Calculated properties

At the DFT-PBE level, the cubic AlSb (110) surface (thickness t = 6.5 Å) shows a vacuum work function of 4.76 eV. Experimentally, it has a work function of 4.86 eV (single crystal, (110) face, 300 K).
According to WC, a neutral S vacancy (VS) (3-fold site) in a sheet of Sc₄S₃Se₃ (simulation box of 20 atoms) (remark: doubtful) has a vacuum work function of 4.68 eV.
At the DFT-PBEsol level, a (100) film of ZrGa3 (about 10 Å thick, with Cd for the outermost Ga) shows a vacuum work function of 4.21 eV.
At the DFT-PBEsol level, a (100) film of Ni2MnGa (about 8 Å thick ({110} on the underlying tetragonal axes)) shows a vacuum work function of 4.57 eV.